When the band of the Si-H stretch of SiH bonded to Ge and two Si (one mode per cell) at the reacting site after the step SiH4(g) → SiH3* + H* (at two bonded surface atoms (bare Ge and bare Ge)) on (110)-oriented silicon with hydrogen surface termination outside the reaction site (1.3 nm² cell) is calculated with rev-vdW-DF2 (remark: the product may have lower forms), the harmonic wavenumber is 2072 cm-1.

When C on O's site in α-quartz SiO2 (space group P3221) (charge +2, C1 symmetry, local vibrational mode: the only one found about its light atoms, mainly a stretch of O-C) is calculated with HSE06 at r²SCAN's lattice (remark: its lab check passed, but had no case like this; further local modes may be missing), the harmonic wavenumber is 1551 cm-1.

We ran rev-vdW-DF2 on the band of the Si-N stretch of NH2 bonded to Hf and Si (mixed with the motion of the slab's own bonds; one mode per cell) at the reacting site after the step N-H* + Hf(NMe2)4 → N-Hf(NMe2)3* + HNMe2 on NH<sub>2</sub>/NH-terminated β-Si<sub>3</sub>N<sub>4</sub>(0001) (6.0 NH<sub>2</sub> nm⁻², 6.0 NH nm⁻²) (1.5 nm² cell) (remark: such values missed their lab check in r2SCAN+rVV10; the product may have lower forms) and found that its harmonic wavenumber is 766 cm-1.

When the band of the wag of PH2 bonded to Ge (one mode per cell) at the reacting site after the step PH3(g) → PH2* + H* (at two bonded surface atoms (bare Ge and bare Ge)) on (110)-oriented germanium with hydrogen surface termination outside the reaction site (1.4 nm² cell) is calculated with rev-vdW-DF2 (remark: the product may have lower forms), the harmonic wavenumber is 608 cm-1.

We ran rev-vdW-DF2 on the band of the bend of OH bonded to two Al (one mode per cell) at the reacting site after the step O-MoF5* + H2O → O-MoF4(OH)* + HF (earlier: MoF6 binds at O-H and loses F as HF) on hydroxylated α-Al<sub>2</sub>O<sub>3</sub>(0001) surface with 15.3 bridging OH groups per nm² (1.4 nm² cell) (remark: such values missed their lab check in r2SCAN+rVV10; the product may have lower forms; less sure, as it couples to atoms that were held) and found that its harmonic wavenumber is 928 cm-1.

We ran rev-vdW-DF2 on the band of the skeletal bend at Hf bonded to seven O (mixed with the Mo-C stretch of C bonded to Mo and O; one mode per cell) at the reacting site after the step Mo(CO)6 → Mo(CO)5* + CO on HfO<sub>2</sub>(-111) (monoclinic, hydroxylated, terminal OH 2.3/nm², bridging OH 2.3/nm²) (1.3 nm² cell) (remark: such values missed their lab check in r2SCAN+rVV10; the product may have lower forms) and found that its harmonic wavenumber is 452 cm-1.